Simulation summary

We ran r²SCAN on tetragonal Mg2Zr2NiPtZn2 (P-4m2) and found that its Bader volume averaged over Mg sites is 5.6 Å³, its Bader volume averaged over Zr sites is 14.9 Å³, its Bader volume averaged over Ni sites is 22.9 Å³, its Bader volume averaged over Pt sites is 29.2 Å³ and its Bader volume averaged over Zn sites is 19.9 Å³.

We ran r²SCAN+U on monoclinic nickel metavanadate (NiV2O6) (C2/m) and found that its Bader volume averaged over Ni sites is 9.2 Å³, its Bader volume averaged over V sites is 6.7 Å³ and its Bader volume averaged over O sites is 12.8 Å³.

We ran r²SCAN on Sr2Pd5Ga4 (Fmmm) and found that its Bader volume averaged over Sr sites is 19.2 Å³, its Bader volume averaged over Pd sites is 22.2 Å³ and its Bader volume averaged over Ga sites is 16.9 Å³.

We ran r²SCAN on orthorhombic yttrium oxyfluoride (YOF) (Pnma) and found that its Bader volume averaged over Y sites is 12.1 Å³, its Bader volume averaged over O sites is 14.9 Å³ and its Bader volume averaged over F sites is 12.2 Å³.

When tetragonal BaSr2SbN (P4/mmm) is calculated with r²SCAN+rVV10, the Bader volume averaged over Ba sites is 27.4 Å³, the Bader volume averaged over Sr sites is 20.9 Å³, the Bader volume averaged over Sb sites is 57.3 Å³ and the Bader volume averaged over N sites is 20.5 Å³.

We ran r²SCAN on monoclinic ScMn7Fe5 (Cm) and found that its Bader volume averaged over Sc sites is 11.5 Å³, its Bader volume averaged over Mn sites is 13.9 Å³ and its Bader volume averaged over Fe sites is 14.2 Å³.

When tetragonal MgIn2F4 (I4/mmm) is calculated with r²SCAN, the Bader volume averaged over Mg sites is 4.3 Å³, the Bader volume averaged over In sites is 27.5 Å³ and the Bader volume averaged over F sites is 14.1 Å³.

We ran r²SCAN+U+rVV10 on monoclinic CsMnICl6 (C2) and found that its Bader volume averaged over Cs sites is 38.1 Å³, its Bader volume averaged over Mn sites is 9.9 Å³, its Bader volume averaged over I sites is 33.6 Å³ and its Bader volume averaged over Cl sites is 31.5 Å³.

We ran r²SCAN+rVV10 on monoclinic CsK2Tl3I6 (C2/m) and found that its Bader volume averaged over Cs sites is 39.8 Å³, its Bader volume averaged over K sites is 23.5 Å³, its Bader volume averaged over Tl sites is 34.8 Å³ and its Bader volume averaged over I sites is 57.3 Å³.

When tetragonal YPt4Ga2 (P42/mnm) is calculated with r²SCAN, the Bader volume averaged over Y sites is 15.2 Å³, the Bader volume averaged over Pt sites is 20.1 Å³ and the Bader volume averaged over Ga sites is 12.0 Å³.

When tetragonal BaTl2Sb (P4mm) is calculated with r²SCAN+rVV10, the Bader volume averaged over Ba sites is 29.1 Å³, the Bader volume averaged over Tl sites is 33.0 Å³ and the Bader volume averaged over Sb sites is 41.6 Å³.

When La4RuSn3 (Pmm2) is calculated with r²SCAN, the Bader volume averaged over La sites is 26.1 Å³, the Bader volume averaged over Ru sites is 27.4 Å³ and the Bader volume averaged over Sn sites is 36.8 Å³.

We ran r²SCAN on monoclinic NbNi4Ga (C2/m) and found that its Bader volume averaged over Nb sites is 12.4 Å³, its Bader volume averaged over Ni sites is 12.1 Å³ and its Bader volume averaged over Ga sites is 12.3 Å³.

We ran r²SCAN on tetragonal Nb5W4Rh (P4/mmm) and found that its Bader volume averaged over Nb sites is 14.2 Å³, its Bader volume averaged over W sites is 19.2 Å³ and its Bader volume averaged over Rh sites is 19.1 Å³.

We ran r²SCAN on PuRh2Au (P4/mmm) and found that its Bader volume averaged over Pu sites is 17.0 Å³, its Bader volume averaged over Rh sites is 16.7 Å³ and its Bader volume averaged over Au sites is 18.8 Å³.

We ran r²SCAN+rVV10 on Pt2CrSe6 (C2/m) and found that its Bader volume averaged over Pt sites is 17.4 Å³, its Bader volume averaged over Cr sites is 10.4 Å³ and its Bader volume averaged over Se sites is 25.0 Å³.